C dangling bond (backed by three Si, a C adatom over a second-layer C) with added H near the interface of SiO2 on the polar faces of 4H-SiC (model 2), 0.4 Å into the a-SiO$_{2}$ from interface 1, (0001) Si face of 4H-SiC in contact with SiO$_{2}$
functional: DFT-HSE06
remark: one site in one model; shallow levels aren't counted; a lower structure may be missing; the defect moves or rebonds away from this site
stable charge with the Fermi level at the VBM of 4H-SiC: 2 e
stable charge with the Fermi level at the CBM of 4H-SiC: 0.00 e